- Pd₅SnSe (space group P4/mmm, No. 123): r2SCAN n(Se 4p) per atom summed over filled states 4.3, barycentre of the filled part of the Se 4p band referenced to the Fermi energy -5.42 eV
- MnZrNbO₆ (space group P4₂nm, No. 102): r²SCAN+U n(O 2p) per atom summed over filled states 4.9, oxygen 2p band centre (filled states only, valence band top at zero) -3.35 eV
- Rh₃Zn₂Si (space group Cmmm, No. 65): r2SCAN n(Rh 4d) per atom summed over filled states 8.6, barycentre of the filled part of the Rh 4d band referenced to the Fermi energy -2.84 eV, n(Zn 3d) per atom summed over filled states 10, barycentre of the filled part of the Zn 3d band referenced to the Fermi energy -7.29 eV, n(Si 3p) per atom summed over filled states 2.8, barycentre of the filled part of the Si 3p band referenced to the Fermi energy -4.99 eV
- Li₂YbVF₈ (space group I4̄, No. 82): r²SCAN+U n(Yb 5d) per atom summed over filled states 0.9, ytterbium 5d band centre (filled states only, valence band top at zero) -4.99 eV, n(Yb 4f) per atom summed over filled states 13, ytterbium 4f band centre (filled states only, valence band top at zero) -1.77 eV, n(V 3d) per atom summed over filled states 2.9, vanadium 3d band centre (filled states only, valence band top at zero) -2.19 eV
- BaAgPuTe3 (space group Cmcm): r²SCAN+rVV10 n(Ag 4d) per atom summed over filled states 9.9, silver 4d band centre (filled states only, valence band top at zero) -4.74 eV, n(Ba 5p) per atom summed over filled states 6.0, barium 5p band centre (filled states only, valence band top at zero) -13.94 eV, n(Pu 6d) per atom summed over filled states 2.2, n(Pu 5f) per atom summed over filled states 5.4
- C14H12Br2CdN4S2 (space group P-1): r²SCAN+rVV10 n(Cd 4d) per atom summed over filled states 10, cadmium 4d band centre (filled states only, valence band top at zero) -7.32 eV, n(C 2p) per atom summed over filled states 2.6, carbon 2p band centre (filled states only, valence band top at zero) -5.15 eV, n(N 2p) per atom summed over filled states 3.4, nitrogen 2p band centre (filled states only, valence band top at zero) -4.70 eV
- Ag₂Pt₃Se₈ (space group C2/m, No. 12): r2SCAN n(Ag 4d) per atom summed over filled states 9.7, barycentre of the filled part of the Ag 4d band referenced to the Fermi energy -4.08 eV, n(Pt 5d) per atom summed over filled states 8.4, barycentre of the filled part of the Pt 5d band referenced to the Fermi energy -4.04 eV, n(Se 4p) per atom summed over filled states 4.4, barycentre of the filled part of the Se 4p band referenced to the Fermi energy -3.27 eV
- CaRh6Ge3Sb (space group P-6m2): r2SCAN n(Rh 4d) per atom summed over filled states 8.5, barycentre of the filled part of the Rh 4d band referenced to the Fermi energy -2.59 eV, n(Ge 4s) per atom summed over filled states 1.4, barycentre of the filled part of the Ge 4s band referenced to the Fermi energy -9.24 eV, n(Ge 4p) per atom summed over filled states 2.7, barycentre of the filled part of the Ge 4p band referenced to the Fermi energy -3.81 eV
- LaIrSi₂ (space group R3̄m, No. 166): r2SCAN n(Si 3p) per atom summed over filled states 2.7, barycentre of the filled part of the Si 3p band referenced to the Fermi energy -3.75 eV
- BaCaF4 (space group I41/amd): r2SCAN n(Ba 5p) per atom summed over filled states 5.9, barium 5p band centre (filled states only, valence band top at zero) -8.17 eV, n(F 2p) per atom summed over filled states 5.8, fluorine 2p band centre (filled states only, valence band top at zero) -1.02 eV
- Ti₄NbIr₃ (space group Pmmm, No. 47): r2SCAN n(Ti 3d) per atom summed over filled states 2.8, barycentre of the filled part of the Ti 3d band referenced to the Fermi energy -2.58 eV, n(Nb 4d) per atom summed over filled states 4.6, barycentre of the filled part of the Nb 4d band referenced to the Fermi energy -1.76 eV, n(Ir 5d) per atom summed over filled states 8.0, barycentre of the filled part of the Ir 5d band referenced to the Fermi energy -3.83 eV
- Cu₂Mg₃Si₄O₁₄ (space group C2/c, No. 15): r2SCAN n(Cu 3d) per atom summed over filled states 9.0, copper 3d band centre (filled states only, valence band top at zero) -2.83 eV, n(Si 3p) per atom summed over filled states 0.9, silicon 3p band centre (filled states only, valence band top at zero) -5.04 eV, n(O 2p) per atom summed over filled states 5.2, oxygen 2p band centre (filled states only, valence band top at zero) -3.25 eV
- Ti₂VNiIr₂Al₂ (space group P4̄m2, No. 115): r2SCAN n(Ir 5d) per atom summed over filled states 8.0, iridium 5d band centre (filled states only, valence band top at zero) -3.62 eV, n(Al 3p) per atom summed over filled states 2.6, aluminum 3p band centre (filled states only, valence band top at zero) -3.74 eV
- Yb₅Ru₁₉P₁₂ (space group P6̄2m, No. 189): r2SCAN n(Yb 5d) per atom summed over filled states 2.0, n(Yb 4f) per atom summed over filled states 13.5, barycentre of the filled part of the Yb 4f band referenced to the Fermi energy -0.77 eV, n(Ru 4d) per atom summed over filled states 7.4, barycentre of the filled part of the Ru 4d band referenced to the Fermi energy -2.64 eV, n(P 3p) per atom summed over filled states 3.3
- CoGe2F6 (space group C2/c): r²SCAN+U n(F 2p) per atom summed over filled states 5.6, fluorine 2p band centre (filled states only, valence band top at zero) -4.01 eV
- LaAgSi₂ (space group Cmcm, No. 63): r2SCAN n(La 5d) per atom summed over filled states 2.3, barycentre of the filled part of the La 5d band referenced to the Fermi energy -2.65 eV, n(La 4f) per atom summed over filled states 0.2, barycentre of the filled part of the La 4f band referenced to the Fermi energy -1.87 eV, n(Ag 4d) per atom summed over filled states 9.7, barycentre of the filled part of the Ag 4d band referenced to the Fermi energy -5.62 eV